Computed values

TaNi7 (No. 225), neutral vacant nickel site (next to 12 Ni), calculated in a cell of 32 atoms by PBEsol (remark: doubtful: the cells may be in different spin or electronic states, so their differences needn't come from the stated change) -> density of states within about 0.4 eV of the Fermi level 1.183 states/eV per atom, spin polarisation near the Fermi level -31.94 %, net spin moment of the cell 7.07 μB, largest spin moment on one atom 0.779 μB
PbSi3C2Ge2 (Fmm2) by LDA -> density of states within about 0.4 eV of the Fermi level 0.282 states/eV per atom
LaRuIn (No. 157), neutral indium on the ruthenium site (next to 6 In and 3 La), calculated in a cell of 27 atoms by PBEsol -> density of states within about 0.4 eV of the Fermi level 0.702 states/eV per atom
B2 PdCu (Pm-3m) by PBEsol+SOC -> density of states within about 0.4 eV of the Fermi level 1.117 states/eV per atom
Hf4Pt3Au (No. 6), substitutional mercury on the gold site, site fraction 1/4 by PBEsol -> density of states within about 0.4 eV of the Fermi level 0.653 states/eV per atom
Cr6InSi (No. 200), neutral vacant indium site, calculated in a cell of 32 atoms by r²SCAN -> density of states within about 0.4 eV of the Fermi level 0.757 states/eV per atom
Ti2AlSn (No. 123) by r²SCAN -> density of states within about 0.4 eV of the Fermi level 0.670 states/eV per atom
UWB4 (No. 65), substitutional strontium on the uranium site, site fraction 1/4 by PBEsol+SOC -> density of states within about 0.4 eV of the Fermi level 0.658 states/eV per atom, largest spin moment on one atom 0.599 μB, largest orbital moment on one atom, in size 0.858 μB
BaRu2BP (No. 107) by N12 -> density of states within about 0.4 eV of the Fermi level 0.332 states/eV per atom
Sc6As3PS2 (No. 12), neutral scandium self-interstitial, calculated in a cell of 36 atoms by HSE12 -> density of states within about 0.4 eV of the Fermi level 0.301 states/eV per atom
D03 Mg3Y (Fm-3m) by TPSS -> density of states within about 0.4 eV of the Fermi level 0.467 states/eV per atom
W2Mo4NbCrC8 (Cm) by OFR2 -> density of states within about 0.4 eV of the Fermi level 0.328 states/eV per atom
Ti3Nb3Ge2Si (P31m), neutral Ti vacancy, 27-atom cell by r²SCAN -> density of states within about 0.4 eV of the Fermi level 0.431 states/eV per atom
In3Al5N6P2 (P3m1), Mg substituting for Al (site 2 of 5), 1 in 15 by HISS -> density of states within about 0.4 eV of the Fermi level 0.048 states/eV per atom
hcp Co (P63/mmc), Hf substituting for Co, 1 in 36 by LDA -> density of states within about 0.4 eV of the Fermi level 1.170 states/eV per atom, spin polarisation near the Fermi level -36.87 %, largest spin moment on one atom 1.612 μB
Mo3VS6Se2 (P-6m2), Sb substituting for S (site 2 of 3), 1 in 18 by HSE06 -> density of states within about 0.4 eV of the Fermi level 0.130 states/eV per atom, spin polarisation near the Fermi level -22.97 %, net spin moment of the cell 3.746 μB, largest spin moment on one atom 1.272 μB
PtIn2 (No. 225), substitutional ruthenium on the platinum site, site fraction 1/8 by HSE06 -> density of states within about 0.4 eV of the Fermi level 0.356 states/eV per atom
La5Pd2Au (I4/mcm), neutral La vacancy (14-fold site), 32-atom cell by r²SCAN+SOC -> density of states within about 0.4 eV of the Fermi level 1.093 states/eV per atom
MgY2Ag (Fm-3m), Pt substituting for Ag, 1 in 8 by HISS -> density of states within about 0.4 eV of the Fermi level 0.616 states/eV per atom
Mg2IrSi2 (No. 127), neutral vacant iridium site, calculated in a cell of 40 atoms by LDA -> density of states within about 0.4 eV of the Fermi level 0.212 states/eV per atom
WAl5 (No. 182), substitutional niobium on the aluminum site (site 3 of 3), site fraction 1/30 by r²SCAN+SOC -> density of states within about 0.4 eV of the Fermi level 0.247 states/eV per atom
2H-niobium(IV) sulfide, substitutional phosphorus on the sulfur site, 2.78% P doping by r²SCAN+D3(BJ) (remark: doubtful: the cells may differ in a second way, such as a distortion that only some of them made, so their differences needn't come from the stated change) -> density of states within about 0.4 eV of the Fermi level 0.548 states/eV per atom
NaAgTe2O7 (No. 74) by N12 -> density of states within about 0.4 eV of the Fermi level 0.206 states/eV per atom
ZrNi2Al5 (No. 12), substitutional scandium on the zirconium site, site fraction 1/4 by vdW-DF -> density of states within about 0.4 eV of the Fermi level 0.332 states/eV per atom
Nb4W3 (No. 12) by r²SCAN -> density of states within about 0.4 eV of the Fermi level 0.757 states/eV per atom
La2ScRh4P3 (No. 115) by PBEsol -> density of states within about 0.4 eV of the Fermi level 0.576 states/eV per atom
U2RhC2 (No. 139), substitutional silicon on the carbon site, site fraction 1/10 by HSE06 -> density of states within about 0.4 eV of the Fermi level 0.380 states/eV per atom, spin polarisation near the Fermi level 29.27 %, net spin moment of the cell 12.23 μB, largest spin moment on one atom 1.754 μB
Ti3W2Rh (No. 123) by PBEsol -> density of states within about 0.4 eV of the Fermi level 0.952 states/eV per atom
MnCo2Al4 (No. 166), substitutional hafnium on the manganese site, site fraction 1/6 by BEEF-vdW -> density of states within about 0.4 eV of the Fermi level 0.478 states/eV per atom, spin polarisation near the Fermi level -4.33 %, net spin moment of the cell 3.087 μB, largest spin moment on one atom 2.819 μB
CdSn7O8 (Pmm2) by vdW-DF-C09 -> density of states within about 0.4 eV of the Fermi level 0.113 states/eV per atom
ordered Ba0.5Ca0.5Pd5 (No. 47), neutral barium self-interstitial, calculated in a cell of 24 atoms by revTPSS -> density of states within about 0.4 eV of the Fermi level 0.778 states/eV per atom
C15 ScIr2, neutral vacant scandium site, calculated in a cell of 24 atoms by LDA -> density of states within about 0.4 eV of the Fermi level 0.810 states/eV per atom